Calculated properties

Calculations on cubic Mn-Co-Sn compound Mn2CoSn (F-43m) with PET-OMat-S (machine-learned potential) yield a lowest optical phonon at the zone centre (negative if imaginary) of 168.8 cm⁻¹.